First-principles data

| formula | symmetry | method | result |
|---|---|---|---|
| Y3ScSi2C | Immm | DFT-r2SCAN | elastic constant (C44) 51.3 GPa; elastic constant (C55) 46.4 GPa; elastic constant (C66) 61.6 GPa |
| C10H15Br2N3Zn | P-1, No. 2 | r²SCAN+rVV10 | elastic constant (C45) 0.1 GPa; elastic constant (C46) -0.1 GPa; elastic constant (C56) 1.6 GPa |